{"formula": "ScIr2Sn2", "sg": "Pmmn, No. 59", "xc": "ab initio molecular dynamics (r2SCAN, at a learned potential's melting point)", "AIMD crystal volume at the calculated melting temperature [Å³ per atom]": 20.14}